Calculated properties

Calculations on Sn-site Y complexed with Sn-site Y in α-tin monoxide (charge +2, atom: Y with 5 O at 2.19 to 2.29 Å, part of the defect) with r²SCAN ΔSCF (remark: such values missed their lab check, which had only other elements) yield an initial-state part of the Y 3d shift (relative to Y on Sn's site at charge +1) of -0.24 eV.